Ti2Mg2C in #164; r²SCAN; cell volume per atom 16.7 Å³/atom
PdPt3S4 in Cmmm; HSEsol; theoretical energy band gap 1.35 eV
PdNiRb2F6 in #225; PBE; enthalpy of formation -2.01 eV per atom
SnCo2S4 in #121; r²SCAN; cell volume per atom 21.5 Å³/atom
SnCdLa in #194; r²SCAN; net spin moment 0.00 Bohr magnetons per atom
Ti2Pa in #166; optB86b-vdW; net spin moment 0.00 Bohr magnetons per atom
TcTiO4 in #109, transition: Néel; r2SCAN+U fit to orders, Monte Carlo; T_N from exchange constants fitted to spin-configuration energies 117 K
C8N4S8 in #2; r2SCAN+D4; mass per unit volume 1.85 g/cm3; energy above the convex hull of competing phases 444 meV per atom